Mo3Ta4 (100) surface in C2/m, 10.1 Å thick layer by EAM (force field) -> E_surf 2.57 J/m2
Be2MgS3 (010) surface in Cc, 5.5 Å thick layer by r²SCAN -> E_surf 0.68 J/m2
ZrPt7Ge2 in I4/mmm, (100) surface, 4.0 Å film by r²SCAN -> E_vac − EF 4.88 eV
RbSbTe2 in R-3m by TPSSh -> computed max. energy gap near EF 1.267 eV, computed gap between the highest occupied and lowest unoccupied levels 1.267 eV